Computed values

DFT-HSE06 run on ZnNi(CN)4 (zinc tetracyanonickelate) (space group P4_2/mmc) finished: computed lowest direct bandgap = 5.41 eV